Simulation summary

With r²SCAN, we obtain for PdCu12Au3 (P4/mmm) a formation enthalpy of -0.1 eV/atom.
With r2SCAN+rVV10, we obtain for C₆H₅N₃O₄ (P1̄) a formation enthalpy of -0.1 eV/atom.
Calculations on Li₃MnCr₂Se₆ (C2/m) with r²SCAN yield a formation enthalpy of -1.1 eV/atom.
Calculations on TlGa2NpBr6 (P21/c) with r2SCAN+U yield a formation enthalpy of -1.2 eV/atom.
With r2SCAN+rVV10, we obtain for Cs₂Mg₂SnTe₄ (C2/m) a formation enthalpy of -1.0 eV/atom.
With r²SCAN, we obtain for full-Heusler LiIrGa₂ a formation enthalpy of -0.5 eV/atom.
With r2SCAN+rVV10, we obtain for Cs₂Cu₂TiSe₄ (P4₂/mcm) a formation enthalpy of -1.1 eV/atom.
With r2SCAN+rVV10, we obtain for Tl₄AtCl₃ (Cmmm) a formation enthalpy of -1.0 eV/atom.
With r2SCAN+rVV10, we obtain for RaOs2F12 (P-1) a formation enthalpy of -2.5 eV/atom.
With r2SCAN+rVV10, we obtain for La3SnSb (Cmmm) a formation enthalpy of -1.1 eV/atom.
With r²SCAN, we obtain for YZnF₆ (Fm3̄m) a formation enthalpy of -3.1 eV/atom.
With r²SCAN, we obtain for jagüéite (Cu₂Pd₃Se₄) a formation enthalpy of -0.3 eV/atom.